DFT results

Within PBEsol, Cd2Hg2ZnTe5 (R3m) is found to have a formation energy of -0.28 eV/atom.
In4PAsSb2 (P3m1) was studied in HSE06, where its formation energy equals -0.23 eV/atom.
Within SevenNet-0 (machine-learned potential), Sn2Ge2STe3 (R3m) is found to have a formation energy of -0.23 eV/atom.
Y2C (P-3m1) was studied in AM05 (remark: doubtful: it includes the strain energy of another functional's geometry), where its formation energy equals -0.27 eV/atom.